cubic Mg-Au-Ga compound Mg₂AuGa (Fm3̄m, #225) was studied in r2SCAN meta-GGA, where its ΔEf equals -0.36 eV per atom.
the (100) orthorhombic TaNi₃ surface (ISPIN = 1) was studied in r²SCAN+rVV10, where its surface formation energy equals 2.84 J/m2.
Bi on Te's site in MgZn4Te5 (P3m1) was studied in the study of a defect (r²SCAN+rVV10, against HSE06's band edges, with one trapped carrier's self-interaction removed), where its energy of formation of the defect with the Fermi energy at the gap centre, in the growth limit that favours it equals 0.66 eV.
Within r2SCAN meta-GGA, tetragonal Tb-Rh-Sn compound TbRh₂Sn (I4/mmm, #139) is found to have a ΔEf of -0.83 eV per atom.
the (112̄0) rhombohedral Ta-Mo-Fe compound Ta₅Mo₄Fe surface (R3̄m, #166) (slab: large) was studied in r2SCAN meta-GGA, where its Ead of H using r²SCAN equals -1.06 eV, its Ead of N using r²SCAN equals -2.30 eV and its r2SCAN-calculated ΔΔE_ads(H − N) equals 1.24 eV.
Within r2SCAN meta-GGA, hexagonal yttrium platinum aluminum germanide Y₃PtAl₃Ge₂ (P6̄2m, #189) is found to have a V/N of 19.8 Å³ per atom.
Within r2SCAN meta-GGA, rhombohedral lanthanum magnesium nickel oxide La₂MgNiO₆ (R3̄, #148) is found to have a shear modulus of 76 GPa and a modulus of elasticity of 198 GPa.
Within r2SCAN meta-GGA, cubic Au-Zn compound Au₃Zn (Pm3̄m, #221) is found to have a magnetic moment per atom of 0.00 μB/atom.